SevenNet-0 (machine-learned potential) run on ordered Ba0.5Sr0.5Al4 (Cmmm, no. 65), -0.8% strain applied along the [100] axis finished: wavenumber of the lowest-lying optical phonon at the Brillouin zone centre (negative if imaginary) = 37.60 cm^-1
PET-OMAD-S (machine-learned potential) run on WAsBr, sheet, +2% biaxial strain in its plane finished: wavenumber of the lowest-lying optical phonon at the Brillouin zone centre (negative if imaginary) = 136.1 cm^-1
DFT (PBEsol) run on alpha-titanium, +2.25% strain applied along the [0001] axis finished: wavenumber of the lowest-lying optical phonon at the Brillouin zone centre (negative if imaginary) = 123.8 cm^-1
MACE-MPA-0 (machine-learned potential) run on LiCdH2 (P4/mmm) finished: wavenumber of the lowest-lying optical phonon at the Brillouin zone centre (negative if imaginary) = -329.9 cm^-1
GFN1-xTB (tight binding) run on 3C-carborundum, -2.4% strain applied along the [001] axis finished: wavenumber of the lowest-lying optical phonon at the Brillouin zone centre (negative if imaginary) = 692.9 cm^-1
CHGNet 0.3.0 (machine-learned potential) run on WSeTe, isolated sheet, in-plane ε_xx = ε_yy = -2% finished: wavenumber of the lowest-lying optical phonon at the Brillouin zone centre (negative if imaginary) = 92.72 cm^-1
PET-MAD-S 1.6 (machine-learned potential) run on CaZn2Si2 (Imm2) finished: wavenumber of the lowest-lying optical phonon at the Brillouin zone centre (negative if imaginary) = 24.71 cm^-1
PET-OMAD-S (machine-learned potential) run on cubic Laves phase LaNi2, biaxially strained by -4.5% in the (001) plane finished: wavenumber of the lowest-lying optical phonon at the Brillouin zone centre (negative if imaginary) = 93.26 cm^-1
DFT-LDA run on ordered W0.5Mo0.5STe (P-6m2, no. 187) finished: wavenumber of the lowest-lying optical phonon at the Brillouin zone centre (negative if imaginary) = 27.50 cm^-1
DFT (PBE) run on pyrite-type platinum dibismuthide finished: wavenumber of the lowest-lying optical phonon at the Brillouin zone centre (negative if imaginary) = 42.02 cm^-1
DFT (PBEsol) run on Y3Al2InN6 (P31m, no. 157) finished: wavenumber of the lowest-lying optical phonon at the Brillouin zone centre (negative if imaginary) = 116.2 cm^-1, average ε_∞ = 6.688, directionally averaged long-wavelength refractive index = 2.586
PET-OMAD-S (machine-learned potential) run on ordered Si0.5Ge0.5 (Pmma, no. 51), biaxially strained by -3% in the (010) plane finished: wavenumber of the lowest-lying optical phonon at the Brillouin zone centre (negative if imaginary) = 87.45 cm^-1
DFT-LDA run on GaAlNAs (P3m1, no. 156), with the lattice vectors of GaAlNP (remark: doubtful: differences from other cells or methods may come from unequal k-meshes, smearings or other settings) finished: wavenumber of the lowest-lying optical phonon at the Brillouin zone centre (negative if imaginary) = 72.84 cm^-1
DFT (PBE) run on rhodium aluminide (P-6m2, no. 187) finished: wavenumber of the lowest-lying optical phonon at the Brillouin zone centre (negative if imaginary) = 224.3 cm^-1
PET-MAD-S 1.6 (machine-learned potential) run on ScZrH4 (R-3m, no. 166) finished: wavenumber of the lowest-lying optical phonon at the Brillouin zone centre (negative if imaginary) = 185.5 cm^-1
PW91 run on B2NAs (P-4m2, no. 115) finished: wavenumber of the lowest-lying optical phonon at the Brillouin zone centre (negative if imaginary) = 320.8 cm^-1